Formula  Symmetry  Case  Theory  Result
Cd5S4Se  I4/m  -1% uniaxial strain along [001]  TM  median optical excitation energy 4.546 eV; total energy per atom referenced to zero strain 0.921 meV/atom; uniaxial normal stress (compression negative) -1.241 GPa
orthorhombic Cu$_{2}$ZnSiTe$_{4}$  Ama2  -  PBE0  median optical excitation energy 5.236 eV
monoclinic Mg$_{3}$Nb$_{2}$O$_{8}$  C2/m  ε_[100] = -3%, uniaxial  DFT (r2SCAN)  median optical excitation energy 8.760 eV; total energy per atom referenced to zero strain 5.276 meV/atom; uniaxial normal stress (compression negative) -4.566 GPa
tetragonal Li$_{2}$TlAsS$_{4}$  I-42m  +0.5% equibiaxial strain in (100)  DFT (r2SCAN)  median optical excitation energy 5.905 eV; total energy per atom referenced to zero strain 0.206 meV/atom; mean in-plane normal stress in the tension-positive convention 0.231 GPa
TiZr2S5Se  Cm  -2.25% biaxial strain in the (001) plane  r2SCAN+rVV10  median optical excitation energy 3.078 eV; total energy per atom referenced to zero strain 6.641 meV/atom; mean in-plane normal stress in the tension-positive convention -2.175 GPa
Mg2PbZnTe4  Pm  +1.5% uniaxial strain along [100]  DFT (r2SCAN)  median optical excitation energy 4.380 eV; total energy per atom referenced to zero strain 0.714 meV/atom; uniaxial normal stress (compression negative) 0.463 GPa
chalcopyrite AgAlSe$_{2}$  I-42d  ε_[001] = +1%, uniaxial  DFT (r2SCAN)  median optical excitation energy 5.841 eV; total energy per atom referenced to zero strain 0.215 meV/atom; uniaxial normal stress (compression negative) 0.291 GPa
Sc3SbIn2F14  Imm2  -  DFT (PBEsol)  median optical excitation energy 7.458 eV; hole effective mass (harmonic mean over directions) 1.459 m_e
cubic Fr$_{2}$KInCl$_{6}$  Fm-3m  -  DFT (r2SCAN)  median optical excitation energy 10.44 eV
SiBr4  C2/c  -  r2SCAN+rVV10  median optical excitation energy 9.568 eV
YCuO3  Pbcm  -  DFT (PBEsol)  median optical excitation energy 2.564 eV
cubic Rb$_{3}$ScF$_{6}$  Fm-3m  -  DFT (PBEsol)  median optical excitation energy 15.11 eV
orthorhombic S  Cmcm  -  r2SCAN+D3(BJ)  median optical excitation energy 3.420 eV
ZnCN2  R-3m  -  DFT (r2SCAN)  median optical excitation energy 7.348 eV
monoclinic ordered Sn$_{0.5}$Ge$_{0.5}$Se$_{0.25}$S$_{0.25}$Te$_{0.5}$  Pm  -  DFT (PBEsol)  median optical excitation energy 1.579 eV
orthorhombic CuAsN$_{2}$  Fdd2  I-4-ordered  Hartree-Fock  median optical excitation energy 16.73 eV
monoclinic Cu$_{2}$CdSiO$_{2}$Te$_{2}$  C2  -  DFT (PBEsol)  median optical excitation energy 3.393 eV
monoclinic Ag$_{3}$P$_{11}$  Cm  -2% equibiaxial strain in (100)  DFT (PBEsol)  median optical excitation energy 3.463 eV; total energy per atom referenced to zero strain 6.284 meV/atom; mean in-plane normal stress in the tension-positive convention -2.502 GPa
MgAl$_{2}$O$_{4}$ spinel  -  -  DFT (r2SCAN)  median optical excitation energy 13.90 eV
tetragonal KAgC$_{2}$  P4$_{2}$/mmc  -  DFT (PBEsol)  median optical excitation energy 4.922 eV
orthorhombic Pb$_{2}$SnHf$_{3}$O$_{9}$  Cmmm  -  mTASK  median optical excitation energy 7.713 eV
Sn3GeTe4  P2/c  +3% uniaxial strain along [001]  mTASK  median optical excitation energy 1.943 eV
KNbO3  Pm-3m  +3% uniaxial strain along [001]  DFT (PBEsol)  median optical excitation energy 4.892 eV; total energy per atom referenced to zero strain 12.27 meV/atom; uniaxial normal stress (compression negative) 10.15 GPa
triclinic ordered Mg$_{0.5}$Zn$_{0.25}$Cd$_{0.25}$O  P1  P1-ordered  DFT (PBEsol)  median optical excitation energy 8.080 eV; total-energy difference E − E(ordered C2/m) 0.107 meV/atom